First-principles data

Within r2SCAN, La2IrO6 [P21/c] is found to have a D_calc of 7.12 g/cm³, an E_compound − E_competing phases of -31 meV per atom and an energy of cohesion of 6.03 eV atom⁻¹.

the rubidium molybdenum bromide Rb3Mo2Br9 [P63/mmc, No. 194] was studied in r2SCAN+U+rVV10, where its D_calc equals 4.34 g/cm³ and its E_compound − E_competing phases equals -44 meV per atom.